Compound; Space group; Method; Remark; E_mix (ref. SnSiO4 and SnGeO4, both P2) [meV per atom]
Sn3Si2GeO12; P1; WC; doubtful: it includes the strain energy of another functional's geometry; 2.846